Simulation summary

According to RPBE//r2SCAN+rVV10, the reaction Cl(g) → Cl(surface) on initially bare β-Si3N4(10-10), after adsorbing 9.1 Cl per nm² (1.32 nm² cell) (remark: not checked against measurements; a rebuilt layer, which a real surface needn't reach) has an integral reaction energy at this coverage, averaged from zero coverage of -2.44 eV.
According to RPBE//r2SCAN+rVV10, the reaction HBr(g) → HBr(surface, split or whole) on bare HfO2(001) (monoclinic, rearranged, 2.8 HBr adsorbed per nm²) (periodic surface cell, 1.05 nm² in area) (remark: not checked against measurements) has an integral reaction energy at this coverage, averaged from zero coverage of -1.17 eV and a mean energy of reaction for raising the coverage from 0.9 per nm² to this value of -0.80 eV.